Computed values

formula & case & functional & remark & result \\
\hline
transformation of HOCl plus Ge(OH)₃(GeH₃) into HCl plus Ge(OH)₃(OGeH₃) under aqueous conditions & undissociated molecules at 1 mol/L in pure water, no explicit solvent & ωB97M-V/C-PCM//B3LYP-D4 & checked against only a few measurements & Gibbs energy of reaction at 25 °C -285.6 kJ/mol \\
transformation of H₂O₂ plus Zn(OH)(TeH)(H₂O)₂ into H₂O plus Zn(OH)(OTeH)(H₂O)₂ under aqueous conditions & undissociated molecules at 1 mol/L in pure water, no explicit solvent & LC-ωPBE-D3(BJ)/SMD//B3LYP-D4 & checked against only a few measurements & Gibbs energy of reaction at 25 °C -184.0 kJ/mol \\
aqueous process that converts H₂O₂ + In(OH)₂(NHInCl₂(H₂O))(H₂O) to InCl₂(OOH)(H₂O) + In(OH)₂(NH₂)(H₂O) & undissociated molecules at 1 mol/L in pure water, no explicit solvent & LC-ωPBE-D3(BJ)/SMD//B3LYP-D4 & checked against only a few measurements & Gibbs energy of reaction at 25 °C 23.5 kJ/mol \\
aqueous process that converts HF + Ga(OH)₂(NHGaF(OH)(H₂O))(H₂O) to Ga(OH)₂(NH₂)(H₂O) + GaF₂(OH)(H₂O) & undissociated molecules at 1 mol/L in pure water, no explicit solvent & ωB97M-V/SMD//B3LYP-D4 & checked against only a few measurements; the continuum hydrates HF too weakly & Gibbs energy of reaction at 25 °C -39.4 kJ/mol; electronic energy of reaction -25.8 kJ/mol \\
transformation of CH₃C(O)OOH plus Si(NH₂)₃(SiH₃) into CH₃COOH plus Si(NH₂)₃(OSiH₃) under aqueous conditions & undissociated molecules at 1 mol/L in pure water, no explicit solvent & DLPNO-CCSD(T)/CBS//B3LYP-D4 plus ωB97M-V/SMD solvation & checked against only a few measurements & Gibbs energy of reaction at 25 °C -556.8 kJ/mol \\
the aqueous reaction H2O2 + Ge(OH)(OGeH3)3 → Ge(OH)(OOH)(OGeH3)2 + GeH3(OH) & undissociated molecules at 1 mol/L in pure water, no explicit solvent & ωB97M-V/SMD//B3LYP-D4 & checked against only a few measurements & Gibbs energy of reaction at 25 °C 15.3 kJ/mol; electronic energy of reaction 21.5 kJ/mol \\
process HCl + Ti(OH)₃(OTiF₂(OH)) → TiF₂Cl(OH) + Ti(OH)₄ in the aqueous phase & undissociated molecules at 1 mol/L in pure water, no explicit solvent & ωB97M-V/C-PCM//B3LYP-D4 & checked against only a few measurements & Gibbs energy of reaction at 25 °C 2.3 kJ/mol \\
transformation of HCl plus Sn(OH)(OSnOH) into SnCl(OH) plus Sn(OH)₂ under aqueous conditions & undissociated molecules at 1 mol/L in pure water, no explicit solvent & ωB97M-V/C-PCM//B3LYP-D4 & checked against only a few measurements & Gibbs energy of reaction at 25 °C -63.7 kJ/mol \\
the aqueous reaction H2O2 + Si(OH)3(OSi(OH)2(NHSiH3)) → SiH3(NH2) + Si(OH)2(OOH)(OSi(OH)3) & undissociated molecules at 1 mol/L in pure water, no explicit solvent & LC-ωPBE-D3(BJ)/SMD//B3LYP-D4 & checked against only a few measurements & Gibbs energy of reaction at 25 °C -3.4 kJ/mol \\
the aqueous reaction Si(NH2)3(OSi(OH)3) + H3PO4 → Si(OH)(NH2)3 + Si(OH)3(OP(O)(OH)2) & undissociated molecules at 1 mol/L in pure water, no explicit solvent & r²SCAN-D4/SMD//B3LYP-D4 & checked against only a few measurements & Gibbs energy of reaction at 25 °C 16.0 kJ/mol \\
the aqueous reaction HCl + Ge(OH)(OGeOH) → GeCl(OH) + Ge(OH)2 & undissociated molecules at 1 mol/L in pure water, no explicit solvent & PBE0-D3(BJ)/SMD//B3LYP-D4 & checked against only a few measurements & Gibbs energy of reaction at 25 °C -48.7 kJ/mol \\
the aqueous reaction HF + Ti(OH)(OSiH3)3 → SiH3(OH) + TiF(OH)(OSiH3)2 & undissociated molecules at 1 mol/L in pure water, no explicit solvent & DLPNO-CCSD(T)/CBS//B3LYP-D4 plus ωB97M-V/SMD solvation & checked against only a few measurements; the continuum hydrates HF too weakly & Gibbs energy of reaction at 25 °C -24.0 kJ/mol \\
transformation of Si(OH)₂(NH₂)(OSiH₃) plus H₂O₂ into Si(OH)₂(NH₂)(OOH) plus SiH₃(OH) under aqueous conditions & undissociated molecules at 1 mol/L in pure water, no explicit solvent & ωB97M-V/C-PCM//B3LYP-D4 & checked against only a few measurements & Gibbs energy of reaction at 25 °C 26.2 kJ/mol \\
the aqueous reaction S(O)2(OH)(OOH) + SiH(OSiH3)3 → H2SO4 + Si(OH)(OSiH3)3 & undissociated molecules at 1 mol/L in pure water, no explicit solvent & ωB97M-V/SMD//B3LYP-D4 & checked against only a few measurements & Gibbs energy of reaction at 25 °C -465.0 kJ/mol; electronic energy of reaction -472.8 kJ/mol \\
formation of Si(OH)₃(OP(O)(OH)₂) and CH₃CH₂OH from Si(OH)₃(OCH₂CH₃) and H₃PO₄ in water & undissociated molecules at 1 mol/L in pure water, no explicit solvent & r²SCAN-D4/SMD//B3LYP-D4 & checked against only a few measurements & Gibbs energy of reaction at 25 °C -2.0 kJ/mol \\
conversion of Si(OH)₃(OBF(OH)) and H₂O₂ into BF(OH)(OOH) and Si(OH)₄ in water & undissociated molecules at 1 mol/L in pure water, no explicit solvent & ωB97M-V/SMD//B3LYP-D4 & checked against only a few measurements & Gibbs energy of reaction at 25 °C 10.3 kJ/mol; electronic energy of reaction 15.1 kJ/mol \\
[SiF₃(SiH₂BH₃)]⁻ + H₂O → [SiH₃(BH₃)]⁻ + SiF₃(OH) (in water) & undissociated molecules at 1 mol/L in pure water, no explicit solvent & r²SCAN-D4/SMD//B3LYP-D4 & checked against only a few measurements & Gibbs energy of reaction at 25 °C -94.9 kJ/mol \\
the aqueous reaction HF + GeH(GeH3)(SiH3)2 → GeF(GeH3)(SiH3)2 + H2 & undissociated molecules at 1 mol/L in pure water, no explicit solvent & DLPNO-CCSD(T)/CBS//B3LYP-D4 plus ωB97M-V/SMD solvation & checked against only a few measurements; the continuum hydrates HF too weakly & Gibbs energy of reaction at 25 °C -9.3 kJ/mol \\
the aqueous reaction HF + Mo(O)2(OH)(NHMo(O)2(OH)) → Mo(O)2(OH)(NH2) + Mo(O)2F(OH) & undissociated molecules at 1 mol/L in pure water, no explicit solvent & PBE0-D3(BJ)/SMD//B3LYP-D4 & checked against only a few measurements; the continuum hydrates HF too weakly & Gibbs energy of reaction at 25 °C -74.3 kJ/mol \\
process HF + SnF₃(OSi(OH)₃) → Si(OH)₄ + SnF₄ in the aqueous phase & undissociated molecules at 1 mol/L in pure water, no explicit solvent & PBE0-D3(BJ)/SMD//B3LYP-D4 & checked against only a few measurements; the continuum hydrates HF too weakly & Gibbs energy of reaction at 25 °C -12.0 kJ/mol \\
the aqueous reaction H2O + Hf(OH)(OSiH3)3 → SiH3(OH) + Hf(OH)2(OSiH3)2 & undissociated molecules at 1 mol/L in pure water, no explicit solvent & PBE0-D3(BJ)/SMD//B3LYP-D4 & checked against only a few measurements & Gibbs energy of reaction at 25 °C 15.2 kJ/mol \\
aqueous reaction Si(OH)3(N(CH3)(SiH3)) + H3PO4 → SiH3(NHCH3) + Si(OH)3(OP(O)(OH)2) & undissociated molecules at 1 mol/L in pure water, no explicit solvent & r²SCAN-D4/SMD//B3LYP-D4 & checked against only a few measurements & Gibbs energy of reaction at 25 °C -39.8 kJ/mol \\
the aqueous reaction SiF2(CH3)(OSiH3) + HF → SiF3(CH3) + SiH3(OH) & undissociated molecules at 1 mol/L in pure water, no explicit solvent & ωB97M-V/C-PCM//B3LYP-D4 & checked against only a few measurements & Gibbs energy of reaction at 25 °C -18.6 kJ/mol \\
transformation of H₂O₂ plus Hf(OH)₃(OHfF₃) into HfF₃(OOH) plus Hf(OH)₄ under aqueous conditions & undissociated molecules at 1 mol/L in pure water, no explicit solvent & DLPNO-CCSD(T)/CBS//B3LYP-D4 plus ωB97M-V/SMD solvation & checked against only a few measurements & Gibbs energy of reaction at 25 °C 11.1 kJ/mol \\